{"compound": "C13H13ClN4O", "space_group": "P-1", "method": "r2SCAN+rVV10", "second-order elastic constant C11 [GPa]": 27.6, "second-order elastic constant C12 [GPa]": 8.5, "second-order elastic constant C13 [GPa]": 7.0, "second-order elastic constant C22 [GPa]": 28.4, "second-order elastic constant C23 [GPa]": 10.4, "second-order elastic constant C33 [GPa]": 15.5}
{"compound": "TeSe", "space_group": "P212121, No. 19", "method": "r2SCAN+rVV10", "second-order elastic constant C44 [GPa]": 6.3, "second-order elastic constant C55 [GPa]": 6.2, "second-order elastic constant C66 [GPa]": 1.6}
{"compound": "In4Ge", "space_group": "C2/m, No. 12", "method": "DFT (r2SCAN)", "second-order elastic constant C46 [GPa]": -0.2}
{"compound": "Sr6Sn2NF", "space_group": "Fm-3m", "method": "r2SCAN+rVV10", "second-order elastic constant C11 [GPa]": 88.5, "second-order elastic constant C12 [GPa]": 19.7, "second-order elastic constant C44 [GPa]": 35.8}
{"compound": "RbGaH2AsO4F3", "space_group": "C2/c", "method": "DFT (r2SCAN)", "second-order elastic constant C46 [GPa]": 4.6}
{"compound": "UBN", "space_group": "Cmcm, No. 63", "method": "DFT (r2SCAN)", "second-order elastic constant C11 [GPa]": 347, "second-order elastic constant C12 [GPa]": 104, "second-order elastic constant C13 [GPa]": 128, "second-order elastic constant C22 [GPa]": 460, "second-order elastic constant C23 [GPa]": 50.7, "second-order elastic constant C33 [GPa]": 352}
{"compound": "C18H54B2P2Si4", "space_group": "P-1, No. 2", "method": "r2SCAN+rVV10", "second-order elastic constant C45 [GPa]": -2.1, "second-order elastic constant C46 [GPa]": 1.3, "second-order elastic constant C56 [GPa]": -1.4}
{"compound": "Nb3Rh3Pd2", "space_group": "Immm, No. 71", "method": "DFT (r2SCAN)", "second-order elastic constant C44 [GPa]": 102, "second-order elastic constant C55 [GPa]": 109, "second-order elastic constant C66 [GPa]": 119}
{"compound": "CsFeF3", "space_group": "C2/c, No. 15", "method": "r2SCAN+U", "second-order elastic constant C46 [GPa]": 2.8}
{"compound": "VW2Si6", "space_group": "C222, No. 21", "method": "DFT (r2SCAN)", "second-order elastic constant C44 [GPa]": 164, "second-order elastic constant C55 [GPa]": 168, "second-order elastic constant C66 [GPa]": 181}
{"compound": "NaTa3O8", "space_group": "Ibam", "method": "DFT (r2SCAN)", "second-order elastic constant C44 [GPa]": 44.0, "second-order elastic constant C55 [GPa]": 81.5, "second-order elastic constant C66 [GPa]": 153}
{"compound": "ZrTi2Zn", "space_group": "P4/mmm, No. 123", "method": "DFT (r2SCAN)", "second-order elastic constant C11 [GPa]": 146, "second-order elastic constant C12 [GPa]": 94.9, "second-order elastic constant C13 [GPa]": 65.3, "second-order elastic constant C33 [GPa]": 100, "second-order elastic constant C44 [GPa]": 60.7, "second-order elastic constant C66 [GPa]": 93.0}